{"formula": "Bi2Sb4Se3Te6", "case": "two-dimensional crystal, ε_biax = +2% in plane", "xc": "PBEsol", "electron affinity χ [eV]": 4.85}
{"formula": "Ga3Mg3K2", "sg": "R3m, No. 160", "xc": "PBEsol", "formation energy from the elements [eV per atom]": 0.13}
{"formula": "Au7Fe", "sg": "I4/mmm, No. 139", "case": "uniaxially strained by +2% along [110]", "xc": "LDA", "magnetization M [μB per atom]": 0.00}
{"formula": "Al2GaP2As", "sg": "Cm, No. 8", "xc": "LDA", "remark": "doubtful", "CBM effective mass [m_0]": 0.32}